crystal	space group	theory	result
Ca2ZnMoO6	No. 14	r²SCAN	Mo–O nearest-neighbor distance 1.92 angstrom; Zn–O nearest-neighbor distance 2.07 angstrom; Ca–O nearest-neighbor distance 2.32 angstrom
Rb3Tl3MgBr8	No. 166	r²SCAN+rVV10	Mg–Br nearest-neighbor distance 2.73 angstrom; Tl–Br nearest-neighbor distance 3.29 angstrom; Rb–Br nearest-neighbor distance 3.34 angstrom
C30H30CoF6N6O2	P-1	r²SCAN+rVV10	H–C nearest-neighbor distance 1.08 angstrom; C–O nearest-neighbor distance 1.28 angstrom; N–C nearest-neighbor distance 1.34 angstrom; C–F nearest-neighbor distance 1.35 angstrom; Co–O nearest-neighbor distance 2.03 angstrom
WPd6Pt	No. 38	r²SCAN	W–Pt nearest-neighbor distance 2.71 angstrom; Pd–Pt nearest-neighbor distance 2.72 angstrom; nearest-neighbour spacing d(Pd–Pd) 2.73 angstrom
La2Pd3AgAl4	No. 115	r²SCAN	Pd–Al nearest-neighbor distance 2.50 angstrom; Ag–Al nearest-neighbor distance 2.58 angstrom; La–Al nearest-neighbor distance 3.38 angstrom
Mg6CuGa2	No. 189	r²SCAN	Mg–Cu nearest-neighbor distance 2.63 angstrom; Mg–Ga nearest-neighbor distance 2.87 angstrom
CaAg2SnS4	I-42m	r²SCAN+rVV10	Sn–S nearest-neighbor distance 2.40 angstrom; Ag–S nearest-neighbor distance 2.54 angstrom; Ca–S nearest-neighbor distance 2.75 angstrom
C14H18Cl2N2Pd	P-1	r²SCAN+rVV10	H–C nearest-neighbor distance 1.08 angstrom; N–C nearest-neighbor distance 1.35 angstrom; N–Pd nearest-neighbor distance 2.04 angstrom; Pd–Cl nearest-neighbor distance 2.33 angstrom